Computed values

According to rMS-RPBEl, Hf2PtSe6 (space group R-3) has an average electron effective mass of 0.89 m_e.

At the r2SCAN+rVV10 level, 2H-tungsten ditelluride (space group P6_3/mmc) shows an average electron effective mass of 0.44 m_e.

According to r²SCAN, K2MgZrSe3S (space group C2/m) (C2/m order with 50% unlike pairs) (remark: doubtful) has an average electron effective mass of 0.54 m_e.

According to r²SCAN, sodium selenate (Na2SeO4) (space group Cmcm) (-0.75% uniaxial strain along [010]) has an average electron effective mass of 0.56 m_e.

At the MS0 level, NaAlSiS4 (space group I-4) (remark: doubtful) shows an average electron effective mass of 0.76 m_e.

At the rVV10 level, C2H3As (space group Cmc2_1) shows an average electron effective mass of 1.25 m_e.

At the r²SCAN level, ordered Sr0.5Ca0.5Cu2O2 (space group I-4m2) shows an average electron effective mass of 0.35 m_e.

At the r²SCAN level, Cs2GeClBr3 (space group Immm) (-3% biaxial strain in the (001) plane) shows an average electron effective mass of 0.15 m_e.

At the GGA-PBEsol level, Cs2MgCoAg2S4 (space group C222) shows an average electron effective mass of 0.89 m_e.

At the r²SCAN level, Ag2MgSiO4 (space group I-4) (at 8 GPa) shows an average electron effective mass of 0.39 m_e.

At the r2SCAN+D3(BJ) level, calcium metaborate (CaB2O4) (space group I4/m) (remark: doubtful) shows an average electron effective mass of 1.26 m_e.

According to GGA-PBEsol, Na3Cu3As2Se2S6 (space group P1) (on the lattice of Na3Cu3P2Se2S6) has an average electron effective mass of 0.26 m_e.